Calculated properties

| compound | space group | system | theory | remark | result |
|---|---|---|---|---|---|
| Au5 C4 Ta6 (0001) surface | P3̄m1 | - | r2SCAN | on (0001), next to Au | barrier to splitting adsorbed H2O in r2SCAN 1.49 eV; barrier to splitting gaseous H2O in r2SCAN 1.20 eV; energy of H2O's fragments side by side in r2SCAN 0.63 eV; transition-state energy for splitting H2O in r2SCAN 1.20 eV |
| Au1 Ca1 Co1 Pt4 Sn1 (112) surface | P4/mmm | - | r2SCAN | on (112), O next to Ca, H to Pt | barrier to splitting adsorbed H2O in r2SCAN 0.71 eV; transition-state energy for splitting H2O in r2SCAN -0.14 eV |
| Ti2GeSi3 | Amm2 | (001) surface | r2SCAN | on the Si side of (001), nearest to Si | barrier to splitting adsorbed H2O in r2SCAN 0.82 eV; barrier to splitting gaseous H2O in r2SCAN 0.45 eV; transition-state energy for splitting H2O in r2SCAN 0.45 eV |
| Nb5 Te1 (010) surface | Cmmm | - | r2SCAN | on the Nb side of (010), next to Nb | barrier to splitting adsorbed H2O in r2SCAN 0.13 eV; energy of H2O's fragments side by side in r2SCAN -3.03 eV; transition-state energy for splitting H2O in r2SCAN -0.56 eV |
| W3Al | P4/nmm | (001) surface | r2SCAN | on (001), nearest to Al | barrier to splitting adsorbed H2O in r2SCAN 0.55 eV; transition-state energy for splitting H2O in r2SCAN -0.06 eV |
| Ir6ZnGa2Al3 | Immm | (100) surface | r2SCAN | on (100), nearest to Al and Ir | barrier to splitting adsorbed H2O in r2SCAN 0.54 eV; transition-state energy for splitting H2O in r2SCAN -0.01 eV; energy of H2O's fragments side by side in r2SCAN -1.12 eV |
| Pt2 Ru3 (0001) surface | R3̄m | - | r2SCAN | on the first side of (0001), next to Pt | barrier to splitting adsorbed H2O in r2SCAN 1.00 eV; barrier to splitting gaseous H2O in r2SCAN 0.74 eV; energy of H2O's fragments side by side in r2SCAN 0.55 eV; transition-state energy for splitting H2O in r2SCAN 0.74 eV |